Calculated properties

ZrSn2S6 in C2/m by r²SCAN+D3(BJ) => calculated smallest direct gap 1.373 eV
(100)-oriented ordered Ge₀.₅Si₀.₅O₂ surface in P4̄2₁m, 8.6-Å-thick slab by vdW-DF-C09 => calculated smallest direct gap 2.786 eV
(010)-oriented SnGeSb₂Te₅ surface in Cm, 12.4-Å-thick slab by HSEsol => calculated smallest direct gap 0.786 eV
Cs2ClBr in R-3m by GGA-PBE => calculated smallest direct gap 4.434 eV
ZrO2 in P42/nmc by HSE06 hybrid DFT => calculated smallest direct gap 5.774 eV [experiment: ZrO2 (tetragonal, P42/nmc): smallest direct gap 5.87 eV (film, nanostructure, 5 nm layers in Al2O3 nanolaminate, Al2O3 absorption subtracted, optical transmission and reflection)]
(100)-oriented Cd₂ZnTe₃ surface in Imm2, 6.7-Å-thick slab by GGA-PBEsol => calculated smallest direct gap 1.588 eV
ordered GaTe₀.₂₅Se₀.₅S₀.₂₅ in P2/m, free-standing 2D crystal, 1 layer thick by HSE06@PBE => calculated smallest direct gap 2.182 eV
AlN, (110) slab, ~11 Å thick, outermost Al replaced by B by HSE06@PBE => calculated smallest direct gap 2.728 eV
LaLuO₃, (112̄0) slab, approximately 8 Å thick, indexed in the ordered unit cell, with Y on the outermost La sites by HSE06@PBE => calculated smallest direct gap 4.431 eV
(100)-oriented ordered PbSe₀.₆Te₀.₄ surface in C2/m, 12.7-Å-thick slab by DFT-LDA => calculated smallest direct gap 0.921 eV
HfO2 in Pca21, (010) surface, 15.2 Å film by HSE06@PBE => calculated smallest direct gap 5.340 eV [experiment: bulk HfO2 (phase not stated): smallest direct gap 5.9 eV]
(110)-oriented BPC₂ surface in P222₁, 14.3-Å-thick slab by vdW-DF-cx => calculated smallest direct gap 0.432 eV
MoSeTe in R3m, free-standing 2D crystal, number of layers: 3 by HSE06@PBE => calculated smallest direct gap 0.760 eV
W2MoS6 in Cm by GLLB-SC => calculated smallest direct gap 1.989 eV
(100)-oriented BAl₂P₂As surface in Imm2, 9.2-Å-thick slab by PBE0@PBE => calculated smallest direct gap 2.496 eV
β-CuCl by RPBE => calculated smallest direct gap 0.974 eV [experiment: CuCl (F-43m): band gap 3.4 eV (0 K)]